With DFT-HSE06, we obtain for a vacant O site neighboring Ti replacing Hf in monoclinic HfO2 (on the O site with 3 Hf neighbours at a mean 2.08 Å, net spin 1 μB at charge +1 and 2 μB at charge 0) (remark: such values missed their lab check) a ΔE_rel at q = +1, initial geometry q = 0 of 1.05 eV, a Huang–Rhys factor S for relaxation in charge state +1 from the geometry of charge state 0 of 30, an effective harmonic phonon energy of the q = +1 potential energy curve in the +1/0 configuration coordinate diagram of 29 meV, a ΔE_rel at q = 0, initial geometry q = +1 of 1.05 eV, a Huang–Rhys factor S for relaxation in charge state 0 from the geometry of charge state +1 of 29 and an effective harmonic phonon energy of the q = 0 potential energy curve in the +1/0 configuration coordinate diagram of 30 meV.

With DFT-r2SCAN, we obtain for a Ga atom (with a share of the trapped electrons; neighbours O at 1.84, 1.92 and 2.01 Å; nearest metal In at 2.61 Å; 2.63 Å from the defect) at interstitial H (charge -1; as a hydroxyl; nearest metals Ga at 2.5 Å, Ga at 2.6 Å, In at 2.8 Å, Ga at 2.8 Å and Ga at 3.6 Å) in amorphous In-Ga-Zn oxide (In:Ga:Zn = 1:4:1) (remark: a learned potential made the glass; metals trap two of the electrons, and in HSE06 such forms are almost never as stable as charge +1) an increase in s-electron count within the atomic sphere relative to the same atom without the defect of 0.15.

With LC-ωPBE-D3(BJ)/SMD//B3LYP-D4, we obtain for Ti–O bond cleavage in Ti(OH)3-OTi(OH)3 (a cluster model of TiO2) by HF together with H3O⁺ in aqueous solution (3 further explicit waters, etchant at 1 mol/L, its parts already together, a path on which the metal first binds the new group) (remark: this method missed its lab check; no saddle was found, so a constrained structure stands in for it; includes the metal's uptake of water; the metal may hold too few waters; forms with a further bridge, which can be much lower, were left out) a ΔG‡(TS2) with respect to the separated reactants for Ti–O bond scission at 25 °C of -34.0 kJ mol⁻¹.

With DFT-r2SCAN, we obtain for a Ga atom (bonded to 4 O; 3.36 Å from the defect) at an O vacancy with one H 2.4 Å away (charge -1; as H on metal; the missing O was bonded to 3 Ga; the metals nearest to the vacant site are Ga at 1.5 Å, Ga at 1.7 Å, Ga at 2.1 Å, Ga at 3.1 Å and Zn at 3.4 Å) in amorphous Ga-Zn oxide (Ga:Zn = 5:1) (remark: not checked against measurements; a learned potential made the glass; metals trap two of the electrons; without the cell's charged background, about 0.2 eV higher per unit of positive charge; with the core hole its sign may differ) an initial-state Ga 1s core-level shift (CLS) from the mean Ga binding energy in the defect-free film of -0.06 eV and a Ga 1s binding energy shift in the initial-state approximation, relative to the same atom without the defect of -0.14 eV.

With PBEsol on r2SCAN geometries, we obtain for Mn replacing Ta in hexagonal Ta5N6 (space group No. 193) (the lowest of the inequivalent sites) (remark: a structure wasn't relaxed in its final electronic state) a μ(Mn) of 3.68 μB.

With r2SCAN on HSE06 geometries, we obtain for H in an interstitial position neighboring F replacing O in tetragonal ZrSiO4 (space group No. 141) (charge -1, spin 1/2, about C1 symmetry, nucleus: Si with 1 H at 1.46 Å, 3 O at 1.65 to 1.68 Å and 1 F at 1.96 Å, 3.63 Å from the atom with the most spin) (remark: the isotropic part lacks core polarization) an isotropic hyperfine constant a(²⁹Si) of -74.0 MHz and a ²⁹Si dipolar hyperfine coupling T (A∥ = a_iso + 2T) of -1.95 MHz.

Calculations on an amorphous ternary oxide containing gallium and zinc in a mole ratio of 1 to 2 (defect-free) with HSE06 ΔSCF on r2SCAN geometries (remark: such values missed their lab check; a learned potential made the glass) yield a change in the mean binding-energy difference O 1s minus Ga 2p relative to crystalline β-Ga2O3, mean over 7 quenched samples of -0.13 eV, a Δ⟨BE(O 1s) − BE(Ga 2p)⟩ vs. crystalline β-Ga2O3, lowest of 7 quenched samples of -0.23 eV, a change in the mean O 1s − Ga 2p binding-energy difference relative to crystalline β-Ga2O3, highest of 7 quenched samples of -0.04 eV, a 1-sigma scatter of the change in the average XPS binding energy difference O 1s − Ga 2p (7 quenched samples) of 0.07 eV, an average over 7 quenched samples of the change in the mean O 1s less Zn 2p binding-energy difference relative to crystalline ZnO of -0.22 eV and a lowest shift among 7 quenched samples in the mean O 1s minus Zn 2p binding-energy difference, referenced to crystalline ZnO of -0.34 eV.

Calculations on S-substituted cubic BN (F-43m) ([S] = 1.3×10²¹ cm⁻³, 1.56% of N sites) (periodic array of neutral dopants, at the undoped r2SCAN lattice, no spin-orbit coupling) with TASK on r2SCAN geometries (remark: not checked against measurements) yield a Fermi level position with respect to the conduction band edge (EF − Ec) of 0.488 eV.

Calculations on an In atom (bonded to 5 O; 2.58 Å from the defect) at interstitial H (charge -1; as a hydroxyl; nearest metals Zn at 2.3 Å, In at 2.6 Å, Ga at 2.8 Å, In at 2.9 Å and Zn at 3.0 Å) in a-InGaZnO (In:Ga:Zn = 5:1:3) with DFT-r2SCAN (remark: such values missed their lab check, which had only other elements; a learned potential made the glass; it may ionize in a larger cell; metals trap two of the electrons, and in HSE06 such forms are almost never as stable as charge +1) yield a ¹¹⁵In quadrupolar coupling constant C_Q of -192 MHz and an EFG tensor asymmetry of 0.55.

Calculations on the splitting of surface-bound Si3H8 into surface-bound SiH3SiHSiH3 and H on the Co/Si-terminated (100) face of CoSi already carrying 3.4 CH2CHCH2 adsorbates per square nanometer (1.17 nm² cell) with rev-vdW-DF2 (remark: the layer rearranges into a higher form than its reference, and a lower one may exist) yield a TS Si···H distance (bond cleavage) of 2.52 Å, a magnitude of the TS imaginary frequency with the slab atoms held fixed of 486 cm^-1, a Bader charge on the adsorbate in the transition state (net) of -0.14 e and an E_ZPE(TS) − E_ZPE(IS) of -0.06 eV.

Calculations on an O atom (bonded to 2 In and 1 Ga; 2.78 Å from the defect) at an O vacancy with one H 2.7 Å away (charge -1; as H on metal; the missing O was bonded to 1 In and 2 Ga; the metals nearest to the vacant site are Ga at 0.8 Å, In at 2.3 Å, Ga at 2.8 Å, Ga at 3.2 Å and Ga at 3.5 Å) in amorphous In-Ga oxide (In:Ga = 1:2) with HSE06 on r2SCAN geometries (remark: such values missed their lab check; a learned potential made the glass; metals trap two of the electrons, and in HSE06 such forms are almost never as stable as charge +1) yield an electric quadrupole coupling constant C_Q of the O-17 nucleus of 6.23 MHz.

Calculations on vanadium (V, which isn't a vacancy) on Mg's site in rutile MgF2 (space group P42/mnm) with r2SCAN with HSE06 band edges (remark: such peaks were too low in GaN; this method missed its lab check on levels) yield an emission peak energy for radiative hole capture in charge state 0 of 3.25 eV.